Simulation summary

## K2 Sc1 Te8 Y1 [P422, #89]
MS2 results
remark: doubtful: it includes the strain energy of another functional's geometry
energy of mixing from KScTe4 and KYTe4 in the P4/nbm structure: 1.542 meV/atom